DFT results

PbSn3Te4 (Pm-3m, cubic) | r2SCAN+rVV10 | gap slope with pressure -69.4 meV/GPa | theoretical gap slope with log volume 3.18 eV | theoretical least direct gap slope with log volume 3.18 eV | hydrostatic bulk modulus 45.9 GPa
BaEr2Si3O10 (P2_1/m, monoclinic) | r2SCAN (remark: 4f levels left out) | gap slope with pressure 53.0 meV/GPa | theoretical gap slope with log volume -5.51 eV | theoretical least direct gap slope with log volume -5.51 eV | hydrostatic bulk modulus 104 GPa
Ca2ZrSnN4 (P2/m, monoclinic) | r2SCAN | gap slope with pressure 4.8 meV/GPa | theoretical gap slope with log volume -0.78 eV | hydrostatic bulk modulus 162 GPa
BSF (P2_1/m, monoclinic) | r2SCAN+rVV10 | gap slope with pressure -17.7 meV/GPa | theoretical gap slope with log volume 0.26 eV | theoretical least direct gap slope with log volume -0.04 eV | hydrostatic bulk modulus 14.6 GPa
BaPdCl4 (Pbcn, orthorhombic) | r2SCAN+rVV10 | gap slope with pressure -48.1 meV/GPa | theoretical gap slope with log volume 1.40 eV | theoretical least direct gap slope with log volume 1.40 eV | hydrostatic bulk modulus 29.1 GPa
6H-perovskite Ba3MgRu2O9 | r2SCAN | gap slope with pressure -8.3 meV/GPa | theoretical gap slope with log volume 0.98 eV | theoretical least direct gap slope with log volume 0.98 eV | log moment slope with log volume 0.25 | hydrostatic bulk modulus 118 GPa
LiMnO2 (Pmmn, orthorhombic) | r2SCAN+U | gap slope with pressure -22.3 meV/GPa | theoretical gap slope with log volume 2.41 eV | theoretical least direct gap slope with log volume 2.23 eV | log moment slope with log volume 0.18 | hydrostatic bulk modulus 108 GPa
SrLaO2(O2) (Cm, monoclinic) | r2SCAN | gap slope with pressure -43.7 meV/GPa | theoretical gap slope with log volume 2.74 eV | theoretical least direct gap slope with log volume 3.48 eV | log moment slope with log volume 0.02 | hydrostatic bulk modulus 62.7 GPa
Ba2Zn2As2O (P6_3/mmc, hexagonal) | r2SCAN | gap slope with pressure 60.7 meV/GPa | theoretical gap slope with log volume -3.56 eV | theoretical least direct gap slope with log volume -3.56 eV | hydrostatic bulk modulus 58.7 GPa
C8H2CdCl2O4 (P2_1/c, monoclinic) | r2SCAN+rVV10 | gap slope with pressure -134 meV/GPa | theoretical gap slope with log volume 1.92 eV | theoretical least direct gap slope with log volume 2.18 eV | hydrostatic bulk modulus 14.4 GPa
BaAu(SeO3)2 (C2/c, monoclinic) | r2SCAN | gap slope with pressure -18.3 meV/GPa | theoretical gap slope with log volume 0.48 eV | theoretical least direct gap slope with log volume 0.23 eV | log moment slope with log volume 0.32 | hydrostatic bulk modulus 26.0 GPa
Mg2Cr3TiS8 (R-3m, rhombohedral) | r2SCAN | gap slope with pressure 1.4 meV/GPa | theoretical gap slope with log volume -0.12 eV | theoretical least direct gap slope with log volume -0.41 eV | log moment slope with log volume 0.36 | hydrostatic bulk modulus 86.6 GPa